Computed values

crystal, symmetry, theory, second-order elastic constant C11 [GPa], second-order elastic constant C12 [GPa], second-order elastic constant C13 [GPa], second-order elastic constant C33 [GPa], second-order elastic constant C44 [GPa], second-order elastic constant C66 [GPa]
tetragonal Ta₄Co₅, #139, DFT-r2SCAN, 373, 148, 178, 253, 120, 60.7